Computed values

With HSE06, we obtain for Be on C's site next to Sn on C's site in C in Fd-3m (in its lowest form at each charge) an Ω_rel for q = +1 with EF at the valence-band maximum of 15.3 Å^3, a charge-state +1 relaxation volume, Fermi level pinned to the conduction band edge of 16.1 Å^3, a (dE_f/dε_∥)_min over orientations, (001) biaxial strain, tension positive, q = +1, EF = E_VBM of -819 meV/%, a maximum dE_f/dε over defect orientations for biaxial tensile strain in the (001) plane, q = +1, EF at the VBM of -774 meV/%, a strain derivative of the defect formation energy for uniaxial stress along [110] (tensile strain positive), charge state +1, EF at the VBM, minimum over defect orientations of -543 meV/% and a max. dE_f/dε over orientations (uniaxial stress ∥ [110], tensile ε > 0, q = +1, EF = E_VBM) of -268 meV/%.
Calculations on the Ge_Y–Ge_Y center in cubic yttrium oxide in Ia-3, No. 206 (charge state -2, Y site with 6 O neighbours at 2.25–2.33 Å and Y site with 6 O neighbours at 2.28 Å) with r2SCAN yield a mean Bader charge on 2 Y atoms at 4.6 Å from the defect centre of 2.19 e, a Bader partial charge q on one yttrium atom lying 4.8 Å from the defect center of 2.20 e and a Bader partial charge q on one yttrium atom lying 4.9 Å from the defect center of 2.19 e.
Calculations on cubic BN (F-43m) containing 5.3×10²¹ cm⁻³ substitutional Cd on B sites (6.25% site fraction) (periodically doped with neutral impurities, r2SCAN cell parameters from before doping, excluding SOC) with LAK on r²SCAN geometries (remark: not checked against measurements; its carriers are neither clearly free nor bound; the valence band edge is ill-defined) yield a calculated average majority-spin in-gap impurity band energy relative to the VBM of 0.35 eV, a calculated lower edge of the majority-spin in-gap impurity band relative to the VBM of 0.16 eV, a calculated top of the majority-spin in-gap impurity band relative to the VBM of 0.68 eV, a filling fraction of the dopant-induced majority-spin band in the gap of 100 %, a Cd-projected weight of the in-gap impurity band (majority spin) of 20 % and a total projected weight on Cd's neighbors of the in-gap impurity states in the majority spin channel of 43 %.
With LC-ωPBE-D3(BJ)/SMD//B3LYP-D4, we obtain for the oxidative attack of aqueous H2O2, together with HCl, on the Si–Ge bond of the SiGe model cluster SiH(OH)2-GeH3 (stepwise oxidation mechanism, with 3 additional explicit waters, etchant as a preformed complex at 1 M) (remark: this method missed its lab check) a ΔG of the reactant complex vs. separated reactants (25 °C) of 19.3 kJ/mol, a relative Gibbs energy of TS1 (Si-O bond forming and H transfer, 25 °C, separated reactants taken as zero) of 49.5 kJ/mol, a free energy of intermediate 1 (adduct) at 25 °C with respect to the separated reactants of 47.8 kJ/mol, a Gibbs free energy of the second transition state (H transfer) relative to the separated reactants at 25 °C of 49.5 kJ/mol, a Gibbs free energy of the second intermediate (adduct) relative to the separated reactants at 25 °C of 50.7 kJ/mol and a Gibbs free energy of TS3 relative to separated reactants, Ge-O formation with Si-Ge and O-O cleavage and H transfer, at 25 °C of 102.7 kJ/mol.
Calculations on SrTiO3 (perovskite, 8 f.u. cell, 4 Na in place of Sr, 4 Nb in place of Ti) (single quasirandom supercell with P1 symmetry at zero stress) with DD-PBE0 on r²SCAN+rVV10 geometries (remark: not checked against measurements) yield a calculated band-gap energy of 3.4 eV.
Calculations on a Ga atom (bonded to 5 O; 2.38 Å from the defect) at interstitial H (charge +1; as a hydroxyl; nearest metals Ga at 2.4 Å, Ga at 2.4 Å, Ga at 2.8 Å, Ga at 3.0 Å and Ga at 3.3 Å) in amorphous-phase Ga2O3 with r2SCAN (remark: such values missed their lab check; a learned potential made the glass) yield a ⁷¹Ga NMR quadrupolar coupling parameter C_Q of -22.2 MHz and an EFG tensor asymmetry of 0.65.
Calculations on the elementary step SiI3OCH(CH2N(CH3)2)(CH3)* → I* + SiI2OCH(CH2N(CH3)2)(CH3)* on Ni/Si-terminated NiSi(010), axis setting b < a < c with optB88-vdW//rev-vdW-DF2 (remark: the same calculation in rev-vdW-DF2 missed its lab check; the surface itself rearranges; it probably has a faster way to split) yield an energy barrier for the surface reaction from the adsorbed initial state of 0.14 eV.
Calculations on Cu_Sn in cassiterite (tin dioxide) (spin state with total moment 3 μB for defect charge 0 and 2 μB for defect charge -1) with HISS (remark: the spin is unsure; such values missed their lab check) yield an energy released on relaxing charge state 0 from the equilibrium geometry of charge state -1 to its own of 1.23 eV, a Huang–Rhys S of the final charge state 0 after a vertical transition at the geometry of charge state -1 of 35, an effective phonon frequency ħΩ for charge state 0 in the 0/-1 configuration coordinate diagram of 30 meV, an energy released on relaxing charge state -1 from the equilibrium geometry of charge state 0 to its own of 1.26 eV, a Huang–Rhys S of the final charge state -1 after a vertical transition at the geometry of charge state 0 of 33 and an effective phonon frequency ħΩ for charge state -1 in the 0/-1 configuration coordinate diagram of 33 meV.
Calculations on a 4-layer stack of GaSe in AbbA BaaB AccA CaaC stacking (sites lettered from the bottom, anions in capitals) with r²SCAN+rVV10 (remark: not checked against measurements) yield a calculated band-gap energy of 1.7 eV.
Calculations on an In atom (with a share of the trapped electrons; neighbours O at 2.16, 2.18, 2.19, 2.25 and 2.53 Å; nearest metal In at 2.85 Å; 3.92 Å from the defect) at interstitial H (charge -1; as a hydroxyl; nearest metals In at 2.6 Å, In at 2.7 Å, In at 2.8 Å, In at 3.5 Å and In at 3.6 Å) in amorphous-phase In2O3 with HSE06 ΔSCF on r²SCAN geometries (remark: not checked against measurements; a learned potential made the glass; the structure isn't a minimum in HSE06; it may ionize in a larger cell; metals trap two of the electrons, and in HSE06 such forms are almost never as stable as charge +1; includes a lasting rearrangement of the glass; without the cell's charged background, about 0.2 eV higher per unit of positive charge) yield an In 3d core-level binding energy shift relative to the In average in the defect-free film of -0.14 eV.
With r²SCAN molecular dynamics, we obtain for the recoil ejection of HfCl from the surface of rearranged form of bare monoclinic HfO2(001), then modified (added HCl: 0.9 per nm²) (collective outward surface-normal recoil of 18.75 eV on HfCl with its co-shared ligands, 5 Hf-O and 1 Cl-Hf substrate bonds, Hf 1.97 Å below the highest atom, 1.06 nm² cell, 0 K, one trajectory) a potential energy gain after 13.3 fs of 1.52 eV, a potential energy gain after 26.8 fs of 3.33 eV, a potential energy gain after 40.3 fs of 4.79 eV, a potential energy gain after 55.3 fs of 6.18 eV, a potential energy gain after 71.8 fs of 7.14 eV and a potential energy gain after 91.3 fs of 8.83 eV.
With r²SCAN+rVV10//rev-vdW-DF2, we obtain for Si3H8* → SiH3SiH2SiH2* + H* on TaSi2(10-12), Si-terminated, 3.9 N(CH3)2 nm⁻² precoverage (slab cell with a surface area of 1.53 nm²) (remark: the same calculation in rev-vdW-DF2 missed its lab check on clean surfaces' barriers; the surface itself rearranges; the layer rearranges into a higher form than its reference, and a lower one may exist; any barrier to entering the layer is left out) an ETS relative to the gas-phase reactant of -0.18 eV.